AlN (aluminium nitride), (v$_\text{N}$–Y$_\text{Al}$) defect complex, charge +2, spin 1/2, about Cs symmetry, nucleus: Al with 4 N at 1.82 to 2.22 Å, 3.82 Å from the atom with the most spin
functional: DD-PBE0 on HSE06 geometries
²⁷Al quadrupolar coupling constant: 23.2 MHz
N↑ − N↓ in the atom's Voronoi cell: 0.051 electrons

Re (rhenium) (space group P6$_3$/mmc), tensile axis ∥ [2-1-10], all other σ$_{ij}$ = 0
functional: DFT-r2SCAN
remark: in r2SCAN the structure is unstable, or nearly so, even before it's strained; the structure may change to another form before the highest stress
d$_{min}$(Re–Re) at peak stress (neighbor pairs of the unstrained lattice): 2.69 Å
longest Re–Re bond length at peak stress (bonds as defined in the unstrained crystal): 3.15 Å

gaseous MnCp(CO)2(PH3), name: dicarbonyl(cyclopentadienyl)(phosphine)manganese
functional: PBE0-D3(BJ)//ωB97X-D3(BJ)
remark: not checked against measurements; the double hybrid and the other functionals disagree
vertical IE: 7.11 eV
adiabatic ionisation potential (AIP): 6.81 eV
adiabatic EA with the anion optimized to a complex of weakly interacting fragments: 0.09 eV

HfZrO$_4$ (hafnium zirconate) (space group Pc), (Y$_\text{Zr}$–Ti$_\text{Hf}$) defect complex, polar o-phase, (001) planes stacked Hf/Zr/Hf/Zr, q = 0, spin state S = 1/2, local symmetry ~C1
functional: DFT-HSE06
remark: a lower, rearranged state exists
N↑ − N↓ summed over all Hf atoms: -0.01 electrons
N↑ − N↓ summed over all O atoms: 1.06 electrons
N↑ − N↓ summed over all Ti atoms: -0.05 electrons
N↑ − N↓ summed over all Y atoms: 0.00 electrons
N↑ − N↓ summed over all Zr atoms: -0.01 electrons

amorphous Ga-Zn mixed oxide with a molar Ga-to-Zn ratio of 1:5, O atom (neighbours Ga at 1.89 Å (which has 4 O), Zn at 1.97 Å (3 O), Zn at 2.06 Å (4 O), Zn at 2.28 Å (5 O); 2.22 Å from the defect) at an O vacancy (charge +2; the missing O was bonded to 4 Zn; nearest metals Zn at 2.1 Å, Zn at 2.4 Å, Zn at 2.6 Å, Zn at 3.0 Å and Ga at 3.2 Å)
functional: DFT-r2SCAN
remark: such values missed their lab check; a learned potential made the glass; includes a lasting rearrangement of the glass
NQCC C_Q for ¹⁷O: 2.72 MHz
quadrupolar asymmetry: 0.33

amorphous Ga$_2$O$_3$, O atom (bonded to 3 Ga; 3.76 Å from the defect) (the lower in coupling of 2 such) at interstitial H (charge +1; as a hydroxyl; nearest metals Ga at 2.4 Å, Ga at 2.4 Å, Ga at 2.6 Å, Ga at 2.7 Å and Ga at 3.4 Å)
functional: DFT-r2SCAN
remark: such values missed their lab check; a learned potential made the glass
NQCC C_Q for ¹⁷O: 4.73 MHz
quadrupolar asymmetry: 0.52

InGaZnO4 (R3m) with Nb on 6.25% of the In sites (7.7×10²⁰ cm⁻³), crystal with Ga and Zn in separate layers, periodic array of neutral dopants, at the undoped r2SCAN lattice, site symmetry 3m, no spin-orbit coupling
functional: LAK on r2SCAN geometries
remark: not checked against measurements; another form is close in energy, and other methods may prefer it
Nb share of the CB edge: 5.7 %
CBM exchange splitting ΔE$_{ex}$ (minority − majority): 0.038 eV

AlCl3 adsorbed on Al-terminated RuAl(100) precovered with 2.5 Me-amd per nm², 1.61 nm² cell, Me-amd: N,N'-dimethylacetamidinate
functional: r2SCAN+rVV10//rev-vdW-DF2
remark: the same calculation in rev-vdW-DF2 missed its lab check on clean surfaces; the layer rearranges into a higher form than its reference, and a lower one may exist; the clean surface's cell may differ in width
change in adsorption energy relative to the clean surface (positive = weaker binding): 0.07 eV

hydroxylated m-HfO$_2$(-111) with 2.3 terminal OH, 2.3 bridging OH and 2.3 H$_2$O per nm², surface O atom (bonded to 2 H and Hf; donating an H bond to F; 0.2 Å below the adsorbate-free surface's top heavy atom) beside reacted hexafluorobutadiene (split into F (on Hf) and C4F5 (on O)), adsorbate coverage of 0.76 per nm²
functional: HSE06 ΔSCF on r2SCAN+rVV10 geometries
remark: its lab check passed, but had no case like this; other products may be lower
BE(O 1s) relative to E$_{vac}$ of the surface prior to adsorption (single-line experimental calibration): 538.92 eV
O 1s BE shift from the substrate signal: 4.20 eV

Si(100)-(2×1), with one F on each dimer atom, C atom (in C2H5O; bonded to 2 H, O and C) of reacted Si(OEt)4 (split into C6H15FO3Si (with F from the slab, with no bond to the surface) and C2H5O (on Si)), coverage 0.85 per nm²
functional: r2SCAN on r2SCAN+rVV10 geometries
remark: other products may be lower
ground-state Bader charge of C: 0.48 e
Bader charge on C in the core-hole state, including the charge of the hole: -0.59 e
Bader electron gain ΔN of the adsorbate in response to core ionization (overestimates the transferred charge): 0.16

amorphous In-Zn mixed oxide with a molar In-to-Zn ratio of 1:2, O atom (bonded to 2 In and 2 Zn; 2.92 Å from the defect) at an O vacancy holding one H (charge +1; as H on metal; the missing O was bonded to 1 In and 3 Zn; nearest metals Zn at 1.7 Å, Zn at 2.0 Å, Zn at 2.3 Å, In at 2.8 Å and In at 3.1 Å)
functional: DFT-r2SCAN
remark: such values missed their lab check; a learned potential made the glass; includes a lasting rearrangement of the glass; the sign means little, as η is near 1
NQCC C_Q for ¹⁷O: 2.75 MHz
quadrupolar asymmetry: 0.95

ZnO (zinc(II) oxide), (Sn$_\text{Zn}$–Al$_\text{Zn}$) defect complex, charge +1, Cs symmetry, local vibrational mode: the 7th highest of 7, in a phonon gap
functional: DFT-r2SCAN
remark: its lab check passed, but had no case like this; the structure may be metastable in r2SCAN
harmonic frequency ω: 309 1/cm
harmonic LVM frequency with one ¹⁶O located 1.79 Å from the defect Al replaced by ¹⁸O: 305 1/cm